First-principles data

* tetragonal GaMnSi [P4/nmm]: r²SCAN shear modulus of elasticity 135 GPa, elastic modulus (E) 325 GPa
* cubic chlorate of potash [I4̄3m]: r²SCAN shear modulus of elasticity 5 GPa, elastic modulus (E) 14 GPa
* CaYNTe [R3m]: r2SCAN+rVV10 shear modulus of elasticity 51 GPa, elastic modulus (E) 126 GPa
* fcc cobalt monohydride: r²SCAN shear modulus of elasticity 89 GPa, elastic modulus (E) 226 GPa
* tetragonal Hg₈Pd₅Te₂ [P4̄m2]: r2SCAN+rVV10 shear modulus of elasticity 19 GPa, elastic modulus (E) 54 GPa
* double perovskite O₆SbSr₂Y: r²SCAN shear modulus of elasticity 78 GPa, elastic modulus (E) 198 GPa
* La5Ru3In2 [I213]: r²SCAN shear modulus of elasticity 11 GPa, elastic modulus (E) 32 GPa
* rhombohedral beryllium silicon nitride [R3̄m]: r²SCAN shear modulus of elasticity 185 GPa, elastic modulus (E) 458 GPa